DFT results

| Crystal | Symmetry | System | Method | Remark | Result | experimental value |
|---|---|---|---|---|---|---|
| AgCu2Sn4 | R-3m | (10-11) facet, 3.7 Å film | SOGGA | doubtful | near-Fermi-level density of states (DOS, window half-width ≈ 0.2 eV) 0.483 states/eV per atom | - |
| B2Ni3Pd | Fmm2 | - | vdW-DF | - | near-Fermi-level density of states (DOS, window half-width ≈ 0.2 eV) 0.580 states/eV per atom | - |
| CuInSn | R-3m | (11-20) surface, 4.5 Å film | HSE06 | - | work function Φ 4.13 eV | - |
| Cd5MgS6 | P3m1 | neutral V_Cd (site 3 of 5), 48-atom cell | r²SCAN | - | average nearest-neighbor outward relaxation at the defect site -0.014 Å; largest displacement magnitude among host-lattice atoms 0.115 Å | - |
| AgInNi4 | F-43m | neutral V_In, 24-atom cell, from the pure elements | HSE06 | not the ground state; doubtful: it includes the strain energy of another functional's geometry | ΔE_f 2.91 eV | - |
| Ca3Au9Sn2 | C2/m | - | r²SCAN | - | unit cell dimension a 14.21 Å; b-axis length 10.43 Å; unit-cell edge length c 4.324 Å | - |
| zinc-blende BeSe | F-43m | C substituting for Be, 1 in 27 | PBEsol | - | substitution energy 6.29 eV | - |
| O7Sc2Zr2 | C2/m | (010) facet, 8.9 Å film | r²SCAN | - | electron affinity χ 2.72 eV | - |
| gamma-MnO2 | C2/m | (001) facet, 10.5 Å film | r²SCAN | not the ground state | electron affinity χ 7.01 eV | MnO2 (β, P42/mnm): electron affinity 5.29 eV (pyrolytic, high vacuum after heat treatment) |
| CrH6Rb3 | Fm-3m | (110) facet, 12.3 Å film | HISS | - | ionization energy 5.36 eV | - |
| AlS3Y4 | Cmmm | In_Al, 1 in 4 | PET-OMat-S (machine-learned potential) | - | substitution energy 0.02 eV | - |
| PdTaZn2 | P4/mmm | neutral V_Pd, 32-atom cell | PBEsol | - | near-Fermi-level density of states (DOS, window half-width ≈ 0.4 eV) 0.456 states/eV per atom | - |
| Br6InNaSr2 | R3 | neutral V_Br (site 1 of 2), 30-atom cell | MS2 | - | cell spin magnetic moment 1 μB; max. atomic spin moment m_s 0.174 μB | - |
| H2O5V2 | C2/m | (100) facet, 11.9 Å film | r²SCAN | - | work function Φ 5.39 eV | - |
| CoNi6Zr | P4/mmm | - | PBEsol | - | calculated E_g 0.00 eV | - |
| MgZrCo | Cmcm | (001) surface, 11.9 Å film | r²SCAN | - | E_surf 1.68 J/m² | - |
| chalcopyrite As2CdSn | - | Bi_Sn, 1 in 8 | PET-OMat-S (machine-learned potential) | - | substitution energy 0.99 eV | - |
| Zr3Ti2Sb3 | P63/mcm | V substituting for Ti, 1 in 8 | r²SCAN | - | unit cell dimension a 8.275 Å; unit-cell edge length c 5.571 Å; average distance from the impurity site to the 8 nearest atoms 2.845 Å; relative change in mean atomic volume -0.547 % | - |
| RhPt5 | Cmmm | (100) surface, 5.8 Å film | HSE12 | doubtful | near-Fermi-level density of states (DOS, window half-width ≈ 0.2 eV) 0.699 states/eV per atom | - |
| SrGa5 | P6/mmm | (10-10) surface, 11.8 Å film | r²SCAN | - | avg. NN distance r_NN 2.730 Å; distance between the top and bottom atomic planes of the slab 10.28 Å; shortest interatomic distance d_min 2.583 Å | - |
| BiMgPt6 | P4/mmm | neutral V_Pt (next to 4 Mg and 8 Pt), 32-atom cell | PBEsol | - | near-Fermi-level density of states (DOS, window half-width ≈ 0.4 eV) 0.519 states/eV per atom | - |
| MnNi7 | Fm-3m | - | r²SCAN | - | near-Fermi-level density of states (DOS, window half-width ≈ 0.4 eV) 0.914 states/eV per atom; spin polarisation in the vicinity of the Fermi level -65.12 %; max. atomic spin moment m_s 3.586 μB | - |
| LiS2Y | I41/amd | - | evGW0@r²SCAN | - | calculated largest gap near E_F 3.311 eV; calculated gap between the highest occupied and lowest unoccupied levels 3.311 eV | - |
| Fe4RuCo4Ni | Pm | - | MACE-MPA-0 (machine-learned potential) | doubtful: the cell and its end members may not have kept one structure | energy of mixing ΔE_mix (reference states: Fe5Co4Ni and Ru5Co4Ni, both in space group P4/m) 40.55 meV/atom | - |